DFT results

compound; space group; system; observed; functional; remark; result
YFe10Ge2; Immm; -; -; r2SCAN meta-GGA; -; "modulus of rigidity 75 GPa; Young's modulus E 190 GPa"
Sc4N; P-3m1, #164; -; -; r2SCAN meta-GGA; -; "crystal density 3.29 g/cm3; E_hull (compound itself excluded from the hull) 48 meV/atom; E_coh per atom 5.01 eV per atom; density of states at the Fermi level 0.51 per eV per atom"
In2MoO6; P42/mnm, #136; -; -; r2SCAN meta-GGA; -; bulk modulus 189 GPa
La3ScGe3; Cc, #9; -; -; r2SCAN meta-GGA; -; formation energy per atom -0.91 eV per atom
YCo4Ir; P-6m2, #187; double counting: fixed, kelvin: 600; -; r²SCAN+DMFT at 600 K with a fixed double counting, paramagnetic; -; E_g (DMFT, paramagnetic) 0.0 eV
LiBSe2O8; P-4, #81; -; -; AFQMC on cohesion (against r²SCAN); -; ΔE_coh (AFQMC − DFT) -0.02 eV per atom
MgPtTe2; C2/m, #12; no spin; -; r2SCAN meta-GGA; -; "crystal density 7.68 g/cm3; E_coh per atom 3.58 eV per atom; density of states at the Fermi level 0.097 per eV per atom"
CuPt2ScO6; P-1, #2; -; -; r2SCAN meta-GGA; the magnetic order is undecided; "largest local moment 0.67 μB; volume magnetization μ_0M 0.01 T; absolute DOS spin polarization at E_F 5 %; ferromagnetic stabilization energy relative to the lowest competing magnetic order -1 meV per magnetic atom"
YBiCoO6; P-1; -; -; r²SCAN+U+rVV10; -; "crystal density 6.71 g/cm3; E_hull (compound itself excluded from the hull) 133 meV/atom"
FeCoAl2(101) slab; Imma, #74; -; -; r2SCAN meta-GGA; -; workfunction 4.42 eV
YbHgI2; P-3m1, #164; -; -; r2SCAN meta-GGA; -; "crystal density 6.36 g/cm3; E_coh per atom 2.52 eV per atom"
W6Ge; C2/m, #12; -; -; r2SCAN meta-GGA; -; average volume per atom 15.6 Å³ per atom
Fe3RhSi4; R3, #146; double counting: fixed, bands: r2scan, kelvin: 600; -; r²SCAN+DMFT at 600 K with a fixed double counting, paramagnetic; -; "E_g (DMFT, paramagnetic) 0.0 eV; maximum persistent local moment μ_loc (one Cartesian component, paramagnetic DMFT) 0.40 μB; largest equal-time local moment along one axis in DMFT 1.62 μB"
antifluorite dirhodium phosphide; -; -; density 9.367 g/cm³ (x-ray); DFT (PBEsol); -; "crystal density 9.54 g/cm3; E_hull (compound itself excluded from the hull) -186 meV/atom; density of states at the Fermi level 0.31 per eV per atom"
CsFeO2; P42/mnm, #136; -; -; r²SCAN+U; -; "magnetisation μ₀M with spins free to rotate 0.00 T; E_FM − E_min (minimum over collinear and non-collinear orders) 323 meV per magnetic atom"
Cu3RuO4; P-1, #2; -; -; r²SCANh; -; "largest local moment 1.14 μB; volume magnetization μ_0M 0.00 T; ferromagnetic stabilization energy relative to the lowest competing magnetic order -7 meV per magnetic atom"